DFT results

Crystal & Symmetry & Method & Remark & Highest Γ-point phonon frequency [1/cm] \\
\hline
monoclinic C$_7$H$_5$IO$_2$ & P2$_1$ & PET-OMat-S+D3(BJ) (machine-learned potential) & without LO-TO splitting & 3112 \\
NiTa2Se6 & C2/m & rVV10 & without LO-TO splitting & 283 \\
tetragonal Nb$_2$Ge & I4/mcm & PET-MAD-S 1.6 (machine-learned potential) & without LO-TO splitting & 302 \\
trigonal HfNbCGe & P$\bar{3}$m1 & PET-OMAD-S (machine-learned potential) & without LO-TO splitting & 611 \\
triclinic C$_{36}$H$_{30}$N$_4$ & P$\bar{1}$ & r2SCAN+D3(BJ) & doubtful: the cell isn't fully relaxed; without LO-TO splitting & 3211 \\
hexagonal ZrWCrC & P$\bar{6}$m2 & PET-OMat-S (machine-learned potential) & without LO-TO splitting & 607 \\
cubic Ba$_2$AlSbO$_6$ & Fm$\bar{3}$m & DFT (PBEsol) & without LO-TO splitting & 722 \\
monoclinic Al$_2$SeSCl$_2$ & Pm & PET-OMAD-S+D3(BJ) (machine-learned potential) & without LO-TO splitting & 566 \\